Calculated properties

| Formula | Case | Functional | Remark | Site-averaged magnitude of the ⁶⁷Zn NMR quadrupolar coupling C_Q (14 such Zn sites) [MHz] | Lower end of the range of ⁶⁷Zn C_Q magnitudes across 14 sites occupied by zinc [MHz] | Unsigned ⁶⁷Zn QCC (C_Q), max. over 14 Zn sites [MHz] | Site-to-site variation in the absolute ⁶⁷Zn quadrupole coupling constant C_Q (1σ, 14 zinc sites) [MHz] | Size of the quadrupole coupling C_Q of ⁶⁷Zn, mean over the 5 sites where it's bonded to 3 O [MHz] | Size of the quadrupole coupling C_Q of ⁶⁷Zn, mean over the 8 sites where it's bonded to 4 O [MHz] |
|---|---|---|---|---|---|---|---|---|---|
| amorphous InGaZnO_x (In/Ga/Zn molar ratio 5/1/6) | metal atom (of those within 4 Å) whose 1s level changes most at an O vacancy (charge +2) | r²SCAN | such values missed their lab check; a learned potential made the glass; some sites include a lasting rearrangement of the glass | 37.1 | 15.5 | 57.4 | 16.2 | 53.3 | 29.5 |